## Ca$_2$Pt$_3$RuSi$_4$ in P$\bar{4}$m2, no. 115, neutral Pt-site vacancy (4-fold site), 40-atom cell, from the pure elements
AM05 results
remark: doubtful: it includes the strain energy of another functional's geometry
E$_{form}$: 3.6 eV

## CdSTe$_2$Zn$_2$ in I$\bar{4}$m2, no. 119, (100) surface plane, 6.3 Å film
GGA-PBEsol results
E$_{vac}$ − E$_{VBM}$: 5.1 eV